methyl-terminated amorphous SiO2 with residual OH (2.8 Si-CH3 and 1.4 OH per nm²), a model of SiOCH, bis(cyclopentadienyl)cobalt adsorbed, 1.45 nm² surface unit cell, gas-phase pressure of 10 Pa / transition-state theory on optB88-vdW//r2SCAN+rVV10 (remark: not checked against measurements; one patch of a glass that a learned potential made; the slab may have a lower form) / log10 of the fractional coverage of physisorbed or chemisorbed intact molecules in equilibrium with the gas at 250 °C, not counting reactions: -6.1